DFT results

With G₀W₀@r²SCAN (with r²SCAN's spin-orbit coupling added), we obtain for orthorhombic INbO₂ [Ama2, #40] a calculated minimum direct band gap (G0W0+SOC) of 2.34 eV and a calculated energy difference between the lowest direct and fundamental quasiparticle gaps (G₀W₀ including spin–orbit coupling) of 0.14 eV.
Calculations on Na2CeNiO4 [P4122] with r²SCAN+U (remark: the magnetic order is undecided) yield a magnetization M of 0.25 μB per atom.
Calculations on monoclinic Mg₈Mn₂Ni₃O₁₃ [Cm, #8] with r²SCAN+U (remark: the magnetic order is undecided) yield a magnetization M of 0.08 μB per atom.
With Boltzmann equation in PET-MAD, on a structure that the potential relaxed and DFT didn't, we obtain for tetragonal Co₂SeSnTi₂ [P4̄m2, #115] (temperature: 300) a proportion of lattice thermal conductivity due to interband phonon tunnelling at 300 K (Boltzmann transport, machine-learned interatomic potential) of 1.02 %, a relative contribution of four-phonon processes to the scattering of heat-carrying modes at 300 K, from the Boltzmann transport equation with a machine-learned potential of 4.4 %, a Λ at κ_cum/κ_L = 0.5 (MLP-based phonon BTE, 300 K) of 39.5 nm, an a-axis lattice thermal conductivity at 300 K (BTE, machine-learned potential) of 13.81 W m-1 K-1, a lattice thermal conductivity κ_b at 300 K from BTE calculations with an ML potential of 13.81 W m-1 K-1 and a MLIP-based BTE lattice thermal conductivity along c at 300 K of 11.80 W m-1 K-1.
Calculations on monoclinic Mg₂N₅Zr₃ [C2/m, #12] with r²SCAN+rVV10, for the best-conducting or the mean polarisation yield a lowest plasmon energy for the most conductive or the average polarisation of 1.71 eV.
Calculations on monoclinic IrTe₃ [P2₁/c, #14] with r²SCAN+rVV10 yield a mass density of 9.36 g/cm^3, a formation energy with respect to competing phases of 16 meV/atom and a cohesive energy of the solid of 4.05 eV atom⁻¹. As measured, IrTe3 (phase not stated) has a density of 9.5 g/cm³ (298 K).
Calculations on monoclinic Br₂Cl₆GeNa₄Sn [Pm, #6] with r²SCAN+rVV10 yield a mass density of 3.09 g/cm^3, a formation energy with respect to competing phases of 40 meV/atom and a cohesive energy of the solid of 3.21 eV atom⁻¹.
Calculations on hexagonal C₃MoZr₂ [P6₃/mmc, #194] with r²SCAN yield a formation energy per atom of -0.72 eV atom⁻¹.